First-principles data

Compound; System; Method; Remark; Minimum internuclear distance at a collision energy of 1 eV [Å]; Minimum internuclear distance at a collision energy of 3 eV [Å]; Minimum internuclear distance at a collision energy of 10 eV [Å]; Minimum internuclear distance at a collision energy of 30 eV [Å]; Minimum internuclear distance at a collision energy of 100 eV [Å]; Minimum internuclear distance at a collision energy of 300 eV [Å]
pair of neutral Al and Sr atoms in vacuum; lowest state identified, atoms colliding head-on, vs. initial relative kinetic energy; scalar-relativistic Hartree-Fock; not checked against measurements; 2.460; 2.143; 1.730; 1.378; 1.031; 0.736